Simulation summary

## SrPtGa<sub>3</sub> (No. 63)
MACE-MPA-0 (machine-learned potential) results
lowest optical phonon frequency at Γ (imaginary shown as negative): 39.85 1/cm

## L21 YCu<sub>2</sub>In, (110) surface, 9.2 Å thick
DFT-PBEsol results
E<sub>vac</sub> − E<sub>F</sub>: 3.7 eV

## MgSc<sub>2</sub>Ni (No. 123)
DFT-PBEsol results
average DOS within approximately ±0.4 eV of the Fermi level: 0.807 states/eV per atom

## Ag<sub>8</sub>In<sub>3</sub> (No. 12), (110) surface, 11.2 Å thick
DFT-PBEsol results
average DOS within approximately ±0.2 eV of the Fermi level: 0.302 states/eV per atom

## CoNi<sub>3</sub>Al<sub>4</sub> (No. 47)
TM results
remark: doubtful: the cells may be in different spin or electronic states, so their differences needn't come from the stated change
average DOS within approximately ±0.4 eV of the Fermi level: 0.506 states/eV per atom

## Zr<sub>4</sub>NbC<sub>4</sub>, (001)-oriented film, slab thickness of about 9 Å, surface indexed in the ordered cell
optB88-vdW results
E<sub>vac</sub> − E<sub>F</sub>: 3.9 eV

## RuAgO4 (P-1)
PBEsol+DMFT results
maximum PM-phase persistent d-shell moment: 0.376 μB
highest instantaneous on-site magnetic moment of the d electrons: 1.656 μB
quasiparticle mass enhancement factor m*/m<sub>b</sub>: 1.284

## Cs2InBiI6 (Fm-3m)
r2SCAN-L results
computed band-gap energy: 0.7 eV

## gray tin (Sn)
DFT-r2SCAN results
average DOS within approximately ±0.2 eV of the Fermi level: 0.030 states/eV per atom

## BaBePH (No. 156), (11-20) surface, 17.9 Å thick
DFT-HSE06 results
surface formation energy: 0.5 J m-2

## Ag<sub>2</sub>HgSiSe<sub>4</sub> (No. 121), (100) surface, 8.8 Å thick
DFT-PBEsol results
surface formation energy: 0.5 J m-2

## K<sub>2</sub>PdSSe (No. 8)
DFT-PBEsol results
heat of formation: -0.9 eV per atom